DFT results

HSE06 gives Lu2O3 in Ia-3 an E_f of -3.68 eV atom⁻¹. When it is measured, the formation enthalpy is -448.9 kcal/mol (body-centred cubic, 298.15 K).